First-principles data

| formula | case | method | remark | result |
|---|---|---|---|---|
| interstitial H near the interface of amorphous SiO2 on amorphous InGaZnO4 (model 2) | 5.0 Å into the amorphous SiO2 from interface 2, bonded to 1 O at charge +1, bonded to 1 Si at charge -1 | HSE06 hybrid DFT | one site in one model; one charge is only metastable; this method missed its lab check; includes rebonding | total mass-weighted displacement, +1/0 11.7 amu^½ Å |
| OH-terminated amorphous HfO2 (6.7 OH nm⁻²) | reaction O-H* + SiMe2(nBu)(NMe2) → O-SiMe2(nBu)* + HNMe2 (SiMe2(nBu)(NMe2) = butyl(dimethylamino)dimethylsilane), cell footprint 1.19 nm² | r2SCAN+rVV10 | one patch of a glass that a learned potential made | Bader net atomic charge of the reacting O at the saddle point -1.36 e; Bader net atomic charge of the reacting H at the saddle point 0.49 e; Bader net atomic charge of the reacting Si at the saddle point 2.92 e; Bader net atomic charge of the reacting N at the saddle point -1.32 e |
| initially bare W(110), then modified (added H: 4.7 per nm²) | recoil ejection of H from the surface, kick along the outward normal to the H atom, which has 3 H-W bonds to the surface and is outermost, 0.85 nm² cell at 0 K, one trajectory after a recoil of 3.329 eV | r2SCAN molecular dynamics | - | strongest attractive force pulling the hydrogen atom back towards the surface 2.07 eV/Å; vertical rise Δz of H at maximum force 0.98 angstrom; polar emission angle as the H comes clear of the surface 33 degrees; E_kin,∥(H) on clearing the surface 0.07 eV; kinetic energy in the slab upon escape of the hydrogen atom 0.01 eV; max. displacement in the slab as the H gets clear 0.04 angstrom |
| clean (111) facet of Cu | reaction Ru(EtCp)2 → C14H17Ru* + H* (by C-H scission; Ru(EtCp)2 = bis(ethylcyclopentadienyl)ruthenium) at a full inhibitor layer of acetylacetone (enol) (bound by Hacac → C5H7O2* + ½ H2; 2.7 per nm²), cell footprint 1.48 nm² | r2SCAN+rVV10 | not checked against measurements; an unconfirmed saddle; the inhibitors move aside, over an unknown barrier | apparent barrier (transition state vs. separated reactants) 1.01 eV; activation barrier from the adsorbed state 1.72 eV; ETS(inhibited) − ETS(uninhibited), each at its best site 1.05 eV |
| the gas-phase reaction MoOF4 + cyclo[OSiH2OSiH2] → MoO(OSiH2OSiH2F)F3 | second reactant: a molecular model of a siloxane ring of two Si; surface modeled: silica | PW6B95-D3(BJ)//ωB97X-D3(BJ) | not checked against measurements | activation enthalpy at 298 K relative to the separated reactants on the singlet surface -33.2 kJ mol⁻¹ |
| structurally reorganized variant of NH2- and NH-bearing amorphous Si3N4 | recoil ejection of NH2 from the surface, NH2 launched as a whole with 6.206 eV along the outward normal, its N having 1 bond to surface Si and lying 0.75 Å below the outermost atom, 1.16 nm² surface cell, T = 0 K, single trajectory | r2SCAN molecular dynamics | a learned potential made the glass | out-of-plane translational kinetic energy of the NH2 group at time 6.34 fs 4.51 eV; out-of-plane translational kinetic energy of the NH2 group at time 15.1 fs 2.26 eV; out-of-plane translational kinetic energy of the NH2 group at time 25.6 fs 1.08 eV; out-of-plane translational kinetic energy of the NH2 group at time 42.1 fs 0.65 eV; out-of-plane translational kinetic energy of the NH2 group at time 61.12 fs 0.47 eV |
| reaction Al(CH3)3* → Al(CH3)2* + CH3* on Al/Ni-terminated NiAl(110) precovered with 0.6 iPr-amd per nm² | 1.64 nm² cell, iPr-amd: N,N'-diisopropylacetamidinate | optB88-vdW//rev-vdW-DF2 | the same calculation in rev-vdW-DF2 missed its lab check on clean surfaces' barriers; the clean surface's cell may differ in width | ΔETS relative to the clean surface (gas-phase reference for both) -0.08 eV |
| S in place of one Ir atom 4.6 Å below the stepped Ir(211) surface | - | rev-vdW-DF2 | this method missed its lab check on pure metals | S_Ir defect formation energy with chemical potentials from gas-phase H2S minus H2 for S and the elemental solid for Ir 2.40 eV |
| H2 interstitial in amorphous In-Ga oxide with a cation ratio of In:Ga = 3:1 | mean across sites adjacent to voids | HISS | a learned potential made the glass; not checked against measurements | lowest single-hop Ea (H2 → metal–H + OH, q = 0) 0.73 eV; lowest single-hop migration barrier of H2 in charge state 0 0.74 eV |
| clean α-Al2O3(0001) surface | reaction AlCl3 → AlCl2* + Cl* (dissociative adsorption), cell cross-section 1.37 nm² parallel to the surface | r2SCAN+rVV10 | - | zero-point correction to E_ads before reaction 0.04 eV |
| O vacancy holding two H in amorphous In-Ga-Zn oxide (In:Ga:Zn = 3:1:2) | averaged over sites | DD-PBE0 + transition-state theory with r2SCAN prefactors | a learned potential made the glass; not checked against measurements; in r2SCAN it would probably ionise first at some sites | log10(rate/s⁻¹) at T = 100 °C, metal-bound H hopping to another metal by the lowest-barrier path, charge 0 2.7; log10(rate/s⁻¹) at T = 250 °C, metal-bound H hopping to another metal by the lowest-barrier path, charge 0 5.5; log10(rate/s⁻¹) at T = 400 °C, metal-bound H hopping to another metal by the lowest-barrier path, charge 0 7.1 |
| O_i defect in a TiN(001)/a-Ta2O5/TiN(001) capacitor stack with an added O areal density of 5.2 nm⁻² | 1.8 Å from the outermost electrode layer at interface 2, areal density 8.6×10¹³ cm⁻² | r2SCAN meta-GGA | one site in one model; includes another atom's leaving its site | ΔN_Bader of the electrode due to the defect (positive for electrons gained) -1.36; O–Ti bond length, the shortest bond of the O atom 1.81 angstrom; atoms-in-molecules (AIM) net charge on the oxygen atom -1.04 e |
| protolytic ligand substitution of TiI4(g) with CH3CH(CH3)OH(g) that produces Ti(CH3CH(CH3)O)I3(g) and releases HI(g) | - | ωB97M-V//ωB97X-D3(BJ) | - | quantum tunnelling correction factor at 100 °C from the Eckart model for the highest transition state 1.7; quantum tunnelling correction factor at 200 °C from the Eckart model for the highest transition state 1.4; quantum tunnelling correction factor at 300 °C from the Eckart model for the highest transition state 1.3; quantum tunnelling correction factor at 400 °C from the Eckart model for the highest transition state 1.2 |
| cleavage of the B–O bond by H3PO4 in water for the B(OH)2-OB(OH)2 cluster model of B2O3 | microsolvated by 3 extra waters, 1 mol/L etchant, associative route | ωB97M-V/SMD//B3LYP-D4 | this method missed its lab check; the change with temperature is unreliable | activation free energy at 80 °C (largest rise from the reactants or any earlier minimum) 57.4 kJ mol⁻¹; decadic logarithm of the Eyring–Polanyi rate per bond in s⁻¹ at 80 °C with etchant at 1 mol dm⁻³ 4.4; activation free energy at 160 °C (largest rise from the reactants or any earlier minimum) 74.2 kJ mol⁻¹; decadic logarithm of the Eyring–Polanyi rate per bond in s⁻¹ at 160 °C with etchant at 1 mol dm⁻³ 4.0 |
| clean (0001) facet of Ru | reaction HfCpCl3 → C5H4Cl3Hf* + H* (by C-H scission; HfCpCl3 = trichloro(cyclopentadienyl)hafnium), cell footprint 1.01 nm² | RPBE//r2SCAN+rVV10 | r2SCAN+rVV10 missed its lab check on barriers | apparent barrier (transition state vs. separated reactants) 0.70 eV |
| SiGe (F-43m) with Sb replacing 1.56% of the Ge atoms (3.7×10²⁰ cm⁻³) | ordered alloy, periodically repeated neutral dopants, lattice constants fixed at the undoped r2SCAN values, no SOC | TASK on r2SCAN geometries | the same calculation in HSE06 missed its lab check | theoretical Δ(EC − EV) of the pristine host with the same density n of jellium-compensated electrons -0.013 eV; optical effective mass for the same electron doping modelled by a uniform neutralising background instead of dopants 0.322 m₀; bare free-carrier plasmon energy of the impurity-free host with the same number of added electrons in jellium 1.25 eV |